First-principles data

| formula | symmetry | case | functional | remark | E_f [eV atom⁻¹] |
|---|---|---|---|---|---|
| ScPtCuAl | F-43m | - | r²SCAN+D3(BJ)-ATM | - | -0.87 |
| SnTe3 | #129 | P4/nmm before relaxation | HSE06 | doubtful: it includes the strain energy of another functional's geometry | -0.04 |
| WTi2S6 | #187 | - | LDA | - | -1.39 |
| CaAuBi | #194 | - | rev-vdW-DF2 | - | -0.59 |
| CsPo | F-43m | - | PET-MAD-S 1.6 (machine-learned potential) | - | -0.26 |
| TiBrI2 | Ama2 | - | r²SCAN+D3(BJ) | - | -1.33 |
| Nb3VCr2Co2 | #65 | - | HSE06 | doubtful: it includes the strain energy of another functional's geometry | 0.33 |
| PtAg2CuIn2 | P3m1 | - | SevenNet-0 (machine-learned potential) | - | -0.09 |
| V2ZrPd4Ge2Si2 | Immm | - | r²SCAN | doubtful | -0.59 |
| CoRuNiSi6 | P3m1 | - | PBEsol | - | -0.47 |
| YPtP | P-6m2 | - | RPA@r²SCAN | - | -1.44 |
| Sn2LaTaO6 | #148 | - | SevenNet-l3i5 (machine-learned potential) | - | -2.29 |
| Fe3CoPtNi | P4mm | - | LDA | doubtful: it includes the strain energy of another functional's geometry | 0.00 |
| MgCr2Cl6 | #12 | - | rVV10 | - | -1.40 |
| CuPtF6 | #163 | - | SevenNet-0 (machine-learned potential) | - | -1.36 |
| Na4In4Po3Te | #8 | - | r²SCAN | - | -0.64 |
| CaMgCu2Sb2 | #164 | - | MACE-MPA-0 (machine-learned potential) | - | -0.44 |
| CdZr2Mo | #123 | - | WC | doubtful: it includes the strain energy of another functional's geometry | -0.14 |
| Ce2TiO6 | #164 | - | MACE-MPA-0 (machine-learned potential) | - | -3.33 |
| Ga2GeO | #122 | - | PBEsol | - | -0.59 |
| ScO2 (scandium dioxide) | #141 | - | r²SCAN | - | -2.64 |
| HfCo2P2 | #164 | - | PET-OMat-S (machine-learned potential) | - | -0.90 |
| LaAuSTe | #166 | - | MACE-MPA-0 (machine-learned potential) | doubtful: it includes the strain energy of another functional's geometry | -1.26 |
| KInPo | #11 | - | PBEsol | - | -0.51 |